PBEsol on HSE06 bands+SOC gives p-type carriers in MgZn3Se4 (P-43m, cubic) a phonon cutoff energy of 39 meV.
r2SCAN meta-GGA predicts that DyVO4 (I41/a, tetragonal) has an average frequency weighted by the Dy partial VDOS of 130 cm-1, an average frequency weighted by the V partial VDOS of 408 cm-1 and an average frequency weighted by the O partial VDOS of 445 cm-1.
r²SCAN+rVV10 gives EuMg2Sb2 (P-3m1) (at 600 K) a phonon thermal conductivity along the a axis of 2.8 W/mK, a lattice thermal conductivity κ_l in the b direction of 2.8 W/mK and a lattice thermal conductivity along [001] of 2.9 W/mK.
r²SCAN and HSE06 predicts that CaVSeO6 (P-31c, trigonal) has a largest ω_LO among the polar modes of 763 cm-1.
r2SCAN meta-GGA predicts that ScAlO3 (P21/m, monoclinic) has a static ε_r of 9.8.
HSE06+SOC predicts that electrons as charge carriers in AgAl5Se8 (P-42m, tetragonal) has a thermopower at room temperature for a doping level of 1e+18 cm⁻³ of -313 μV K⁻¹, a thermopower at room temperature for a doping level of 1e+19 cm⁻³ of -149 μV K⁻¹, a thermopower at room temperature for a doping level of 1e+20 cm⁻³ of -87 μV K⁻¹ and a thermopower at room temperature for a doping level of 1e+21 cm⁻³ of -40 μV K⁻¹.
r2SCAN meta-GGA gives alpha-GaO(OH) (Pnma) a root-mean-square displacement of hydrogen atoms along a at 298 K of 0.140 Å, an rms vibrational amplitude of H in the b direction at 298 K of 0.140 Å and an rms displacement of H along c at 298 K of 0.101 Å.
r2SCAN meta-GGA gives Cu2GaAlS4 (I-4, tetragonal) a 11 component of the elastic stiffness tensor in Voigt notation of 118 GPa, a 12 component of the elastic stiffness tensor in Voigt notation of 69.4 GPa, a 13 component of the elastic stiffness tensor in Voigt notation of 72.4 GPa, a 33 component of the elastic stiffness tensor in Voigt notation of 122 GPa, a 44 component of the elastic stiffness tensor in Voigt notation of 53.2 GPa and a 66 component of the elastic stiffness tensor in Voigt notation of 53.2 GPa.
r2SCAN meta-GGA predicts that LiInP2O7 (P21, monoclinic) (at T = 600 K) has a median mean free path Λ of thermal energy carriers of 15 nm, a median velocity of the phonons responsible for heat conduction of 3.2 km/s and a median lifetime of heat-carrying phonons of 4.0 ps.
HSE06+SOC gives p-type carriers in La2Zr2O5Se2 (I4/mmm, tetragonal) a peak τ-scaled power factor σS²/τ at room temperature of 4.3 ×10¹⁰ W/(m K² s), a peak τ-scaled power factor σS²/τ at 600 K of 7.8 ×10¹⁰ W/(m K² s) and a peak τ-scaled power factor σS²/τ at 900 K of 13 ×10¹⁰ W/(m K² s).
HSE06+SOC predicts that p-type carriers in Ag2HgSiSe4 (I-42m, tetragonal) has a thermopower at room temperature for a doping level of 1e+18 cm⁻³ of 590 μV K⁻¹, a thermopower at room temperature for a doping level of 1e+19 cm⁻³ of 392 μV K⁻¹, a thermopower at room temperature for a doping level of 1e+20 cm⁻³ of 201 μV K⁻¹ and a thermopower at room temperature for a doping level of 1e+21 cm⁻³ of 65 μV K⁻¹.
r²SCAN+U predicts that YFeIrO6 (P-31c, trigonal) (remark: has imaginary modes) has a lowest phonon frequency ω_min (imaginary shown as negative) of -24 cm-1.
r²SCAN+rVV10 predicts that La3AgGeTe7 (P63, hexagonal) (at T = 300 K) has a frequency below which phonons contribute 50% of κ_L of 25 cm-1 and a frequency below which phonons contribute 90% of κ_L of 64 cm-1.
r²SCAN+rVV10 predicts that Ca3Bi2Te6 (R-3m) has a 1D u_rms(Ca) at 298 K of 0.108 Å, a 1D u_rms(Bi) at 298 K of 0.117 Å and a 1D u_rms(Te) at 298 K of 0.104 Å.
HSE06 hybrid DFT gives GdMnGe2O7 (Cmme, orthorhombic) an ε_∞ of 3.95, a refractive index n of 1.99, a birefringence of 0.110, a reflectivity below the band gap of 0.109 and an electronic polarisability of 15.0 Å³ per formula unit.
r²SCAN+U and HSE06 gives BiCrO3 (C2/c) an ε_∞ of 6.07, an ionic permittivity of 32.0, a refractive index n of 2.46, a birefringence of 0.067, a reflectivity below the band gap of 0.179 and an electronic polarisability of 8.93 Å³ per formula unit.